* Ru(0001) with adsorbed NCCN: rev-vdW-DF2 (remark: this method missed its lab check) formation energy (against NH3(g), CH4(g) and H2(g)) 4.54 eV
* InP (indium phosphide) [F-43m, No. 216], tensile loading in the [210] direction, uniaxial stress state: RPBE true tensile stress (at 1% tensile strain) 0.68 GPa, true tensile stress (at 2.5% tensile strain) 1.71 GPa, true tensile stress (at 5% tensile strain) 3.38 GPa, true tensile stress (at 7.5% tensile strain) 4.93 GPa, true tensile stress (at 10% tensile strain) 6.38 GPa, true tensile stress (at 12.5% tensile strain) 7.63 GPa